DFT results

compound; case; functional; theoretical smallest direct gap [eV]; measured
(110)-oriented chalcopyrite LiInTe2 surface; 6.9-Å-thick slab; HSE06; 2.430; bulk LiInTe2 (tetragonal, I-42d): band gap = 1.5 eV (direct)